Rh3Al2In in P4/mmm
functional: DFT-r2SCAN
phonon-limited resistivity at 300 K: 6.2 μΩ cm